First-principles data

SCAN gives cubic HfZr₃N [#221] a density of states within about 0.2 eV of the Fermi level of 0.837 states/eV per atom.
r²SCAN+SOC gives HfRu2B2 [I4/mmm] (at 12 GPa) a density of states within about 0.2 eV of the Fermi level of 0.555 states/eV per atom.
AM05 predicts that ScTa2Zn6 [P6/mmm] has a density of states within about 0.2 eV of the Fermi level of 0.592 states/eV per atom.
LAK gives tetragonal La₂CuGeAl₆ [#99] a density of states within about 0.2 eV of the Fermi level of 0.441 states/eV per atom.
LDA predicts that tetragonal VMnGa [#107] has a density of states within about 0.2 eV of the Fermi level of 1.032 states/eV per atom and a mean Fermi velocity of 2.115 10⁵ m/s.
rSCAN gives hexagonal HfAgSi [#187] a density of states within about 0.2 eV of the Fermi level of 0.477 states/eV per atom and a mean Fermi velocity of 3.138 10⁵ m/s.
v2-sregTM predicts that Sn2Si2CGe3 [Amm2] (-1.5% uniaxial strain along [001]) (remark: doubtful: the k-mesh, or the interpolation on it, may be too coarse) has a density of states within about 0.2 eV of the Fermi level of 0.130 states/eV per atom.
HSE06 gives PdFeOTe [P4/nmm] (remark: doubtful: it relaxed to a cell whose proportions differ from the given one's by over 8%) a density of states within about 0.2 eV of the Fermi level of 0.277 states/eV per atom, a spin polarisation near the Fermi level of -1.32 %, a shear modulus (Hill average) of 24.87 GPa, a Young's modulus (Hill average) of 67.04 GPa, an elastic constant C11 of 161.2 GPa and an elastic constant C12 of 118.8 GPa.